First-principles data

A neutral La-on-Cu antisite in La5PdCu2 in Fmmm (32-atom cell, from the pure elements) was studied in HSE06 (remark: doubtful: it includes the strain energy of another functional's geometry), where its defect formation enthalpy ΔHf equals 0.82 eV. Within PBEsol, a neutral Ge-on-Si antisite (site 1 of 4) in GeSi7 in P-4m2 (64-atom cell, Ge-rich) is found to have a defect formation enthalpy ΔHf of 0.04 eV. A neutral Se-site vacancy (site 1 of 3) in Na1 P1 Se3 in P-1, #2 (30-atom cell, from the pure elements) was studied in PET-OMAD-S (machine-learned potential), where its defect formation enthalpy ΔHf equals 1.02 eV. The neutral S self-interstitial in S2 Se6 Ta1 W3 in P-6m2, #187 (48-atom cell, from the pure elements) was studied in LDA (remark: doubtful: it includes the strain energy of another functional's geometry), where its defect formation enthalpy ΔHf equals 0.97 eV. Within HSE06, a neutral Si interstitial in BaMg2PtSi in I4mm (25-atom cell, from the pure elements) (remark: doubtful: it includes the strain energy of another functional's geometry) is found to have a defect formation enthalpy ΔHf of 0.76 eV. Within r2SCAN, a neutral O vacancy (site 4 of 9) in BaPb2Ti3O9 in Pm (30-atom cell, from the pure elements) is found to have a defect formation enthalpy ΔHf of 6.08 eV. Within LDA, neutral antisite P on the Ga sublattice (site 2 of 4) in Al1 Ga4 P3 Sb2 in Cm, #8 (30-atom cell, from the pure elements) (remark: doubtful: it includes the strain energy of another functional's geometry) is found to have a defect formation enthalpy ΔHf of 1.94 eV. Within r2SCAN, the neutral Pd self-interstitial in Hf1 Pd5 Zn1 in P4/mmm, #123 (28-atom cell, from the pure elements) is found to have a defect formation enthalpy ΔHf of 0.02 eV. Within r2SCAN+rVV10, a neutral O-site vacancy (site 2 of 4) in Ca1 Ge2 Mn1 O7 in C2, #5 (33-atom cell, from the pure elements) is found to have a defect formation enthalpy ΔHf of 3.73 eV. Within r2SCAN, a neutral Cu-site vacancy in Cu1 Ge2 Ni5 in Pbam, #55 (32-atom cell, from the pure elements) is found to have a defect formation enthalpy ΔHf of 0.78 eV. Within r2SCAN+D3(BJ), a neutral F interstitial defect in Bi3 Sb1 Se3 Te3 in Cm, #8 (30-atom cell, from the pure elements) is found to have a defect formation enthalpy ΔHf of -2.07 eV. Neutral antisite Sc on the As sublattice (site 2 of 2) in As3 S2 Sc6 Se1 in C2/m, #12 (36-atom cell, from the pure elements) was studied in PBEsol, where its defect formation enthalpy ΔHf equals 4.97 eV. Within LDA, a neutral Ga-site vacancy (site 5 of 7) in As6 Ga7 In1 P2 in P1, #1 (32-atom cell, from the pure elements) (remark: doubtful: it includes the strain energy of another functional's geometry) is found to have a defect formation enthalpy ΔHf of 3.73 eV. A neutral Nb-site vacancy (site 6 of 7) in Nb13 W3 in Amm2, #38 (32-atom cell, Nb-rich) was studied in PBEsol, where its defect formation enthalpy ΔHf equals 3.15 eV. Within r2SCAN+SOC, neutral antisite Ti on the In sublattice in In1 Ti3 in Pm-3n, #223 (32-atom cell, In-rich) is found to have a defect formation enthalpy ΔHf of 1.29 eV. Within r2SCAN, a neutral I-site vacancy in a sheet of I6 In1 Y1 (32-atom cell, from the pure elements) is found to have a defect formation enthalpy ΔHf of 2.05 eV.